DFT results

With RPBE at r²SCAN's lattice, we obtain for the point defect $\mathrm{O_{N}}$ in aluminium nitride (charge state -1, Cs symmetry) a defect bond length d_O-Al (shortest) of 1.758 Å.
With r²SCAN+rVV10, we obtain for a surface O atom (bonded to Al, and to Si of the adsorbate; level with the adsorbate-free surface's top heavy atom) beside the adsorbed product of the step O-H* + Si2Cl6 → O-Si(SiCl3)Cl2* + HCl (SiCl3 = trichlorosilyl) on amorphous Al2O3 with 7.2 OH per nm² (coverage 0.90 per nm²) (remark: one small patch, and a learned potential made the glass; the surface is metastable, as it has a lower form; the product may have lower forms) a d_O-Al of 1.76 Å and an O–Si bond length to the adsorbate of 1.57 Å.